| Crystal | Method | Remark | Decimal logarithm of the compensation charge density in cm⁻³ |
|---|---|---|---|
| 10^17.5 cm⁻³ Tl-doped SnO from growth at 400 °C and anion share 1 | HSE (33% exact exchange) defect energies in mass action | an upper limit | 12 |
| arsenic-doped WSe<sub>2</sub> with a dopant concentration of 10^17.1 cm⁻³, annealed at 425 °C after growth at 1100 °C, an anion share of 0.15 and a hydrogen partial pressure of 10^−3.5 bar | VASP (PBEsol with hybrid band edges) | an upper limit | 12 |
| WSe2, doped with 10^20.7 cm⁻³ Ta, grown at 1100 °C with anion share 0.55 | VASP (PBEsol with hybrid band edges) | an upper limit | 12 |
| 10^18.3 cm⁻³ Li-doped CuI from growth at 225 °C and anion share 0.7 | HSE (33% exact exchange) defect energies in mass action | an upper limit | 12 |
| SnO, doped with 10^18.85 cm⁻³ Na, grown at 450 °C with anion share 1 and 10^−2.5 bar of hydrogen, annealed at 275 °C | Our DFT code (r²SCAN) | hydrogen from H2 or its compound with the anion, whichever gives it the lower chemical potential; an upper limit | 12 |
| tantalum-doped WS<sub>2</sub> with a dopant concentration of 10^20.6 cm⁻³, annealed at 425 °C after growth at 1100 °C, an anion share of 0.8 and a hydrogen partial pressure of 10^−3.5 bar | VASP (PBEsol) | hydrogen from H2 or its compound with the anion, whichever gives it the lower chemical potential; an upper limit | 12 |
| 10^17 cm⁻³ Ag-doped SnS from growth at 300 °C and anion share 1 | VASP (PBEsol with hybrid band edges) | an upper limit | 12 |
| gallium-doped germanium grown at 850 °C with a dopant concentration of 10^19.63 cm⁻³ | Our DFT code (r²SCAN) | an upper limit | 12 |